Q: What does HSE06 hybrid DFT give for Sc on Hf's site next to Zr on Hf's site in HfO2 (space group Pca21) (charge 0, spin 1/2, about C1 symmetry, nucleus: O with 1 Sc at 2.16 Å and 2 Hf at 2.24 to 2.25 Å, with the most spin) (remark: the electron may be partly the host's own)?
A: The principal component of A(¹⁷O) with the smallest absolute value is 75.2 MHz, the oxygen-17 hyperfine interaction tensor eigenvalue with the middle absolute value is 76.2 MHz, the largest-magnitude principal value of the ¹⁷O hyperfine tensor is -294 MHz and the core contribution to the ¹⁷O Fermi contact term is 105 MHz.

Task: estimate the r2SCAN ΔSCF on r2SCAN+rVV10 geometries result for a C atom (in C10H29N4Ta; bonded to 3 H and N; one of 6 alike) of reacted Ta(NtBu)(NMe2)3 (turned into C10H29N4Ta (with H2 from the slab, on O)) on low-cristobalite SiO<sub>2</sub> (101) facet terminated by single silanols at 4.9/nm² (0.61 nm⁻² coverage) (remark: not checked against measurements; other products may be lower).
Answer: core-level C 1s binding-energy shift (relative to C bonded to 3 H and N in gaseous Ta(NtBu)(NMe2)3, a mean over 6 such atoms) 0.63 eV, initial-state part of the C 1s shift (relative to C bonded to 3 H and N in gaseous Ta(NtBu)(NMe2)3, a mean over 6 such atoms) 1.14 eV and final-state (screening) part of the C 1s shift (relative to C bonded to 3 H and N in gaseous Ta(NtBu)(NMe2)3, a mean over 6 such atoms) -0.51 eV